compound, system, method, remark, result
amorphous In-Zn oxide (In:Zn = 2:1), "In atom (bonded to 5 O; 3.40 Å from the defect) at an O vacancy holding one H (charge +1; as H on metal; the missing O was bonded to 3 In and 1 Zn; nearest metals In at 2.1 Å, In at 2.2 Å, In at 2.5 Å, Zn at 2.7 Å and In at 3.6 Å)", DFT (r2SCAN), "not checked against measurements; a learned potential made the glass; includes a lasting rearrangement of the glass; without the cell's charged background, about 0.2 eV higher per unit of positive charge; with the core hole its sign may differ", initial-state contribution to the In 1s binding energy shift from the average over In atoms in the defect-free film -0.27 eV; defect-induced initial-state shift in the In 1s binding energy of the same atom -0.06 eV
a Ga dangling bond (backed by three N) with added H near the interface of Si3N4 on the polar faces of Al0.25Ga0.75N, "0.6 Å into the Al0.25Ga0.75N from interface 1, the metal face, (0001), of Al0.25Ga0.75N against Si3N4", HISS, one site in one model; a lower structure may be missing; not checked against measurements, "energy of reaction for passivation, with the atomic chemical potential fixed by H2 molecules and EF at the centre of the Al0.25Ga0.75N band gap (negative if energy is released) -0.24 eV"
a-InZnO (In:Zn = 1:2), "O atom (bonded to 4 Zn at 1.97 to 2.03 Å), defect-free, quenched sample 4", DFT (r2SCAN), such values missed their lab check; a learned potential made the glass, ¹⁷O quadrupolar coupling constant C_Q -2.30 MHz; ηQ 0.71
low quartz (silica), "Hf incorporated on the Si sublattice next to N incorporated on the O sublattice, in its lowest form at each charge", hybrid DFT (HSE06), depends on the cell's size; energies and stresses disagree on it; its two charges lie on unlike sites or axes; not checked against measurements, pressure derivative of the (+2/+1) level position above the valence-band maximum 109 meV/GPa; pressure derivative of the (+2/+1) level depth below the conduction-band minimum -4 meV/GPa
triply Ge-backbonded Ge dangling-bond defect with additional Cl close to where GeO2 meets the (001) face of germanium, 1.5 Å into the Ge from interface 2, HISS, "one site in one model; the site was built around H, so may be tight; a lower structure may be missing; not checked against measurements", "chlorine binding energy (positive when bound, relative to the free atom) for a charge-conserving reaction at q = 0 2.69 eV; binding energy referenced to a single Cl atom in vacuum (p-type limit with EF at the Ge VBM, positive for exothermic binding) 2.69 eV; energy required to remove Cl as a free atom with EF at the center of the Ge bandgap 2.50 eV; Cl detachment energy to a free atom (electron chemical potential at the Ge conduction band bottom, positive if bound) 2.04 eV"
two H trapped at one O vacancy in amorphous In–Ga–Zn–O with an In:Ga:Zn cation ratio of 3:1:2, -, hybrid DFT (HSE06), a learned potential made the glass; not checked against measurements, "site-to-site standard deviation of the lowest H hopping barrier, metal-to-metal hops, q = 0 0.22 eV"
O2 adsorbed on Ir(111) precovered with 1.2 (Cp) per nm², 1.61 nm² cell, rev-vdW-DF2, this method missed its lab check on clean surfaces; the clean surface's cell may differ in width, "change in adsorbate binding energy from the clean surface (positive = weakened, negative = strengthened) -0.02 eV"
a-GaZnO (Ga:Zn = 1:1), "O atom (neighbours Ga at 1.84 Å (which has 4 O), Ga at 1.86 Å (4 O), Ga at 1.94 Å (3 O); 3.18 Å from the defect) at an O vacancy (charge 0; the missing O was bonded to 2 Ga and 1 Zn; nearest metals Zn at 1.6 Å, Ga at 1.6 Å, Ga at 2.7 Å, Zn at 3.7 Å and Ga at 3.7 Å)", r²SCAN with half a core hole, such values missed their lab check; a learned potential made the glass, O K-edge onset energy relative to that of the same atom in the defect-free cell -0.61 eV; shift of the intensity-weighted mean energy of the O K-edge absorption vs. the same atom with the defect absent -0.07 eV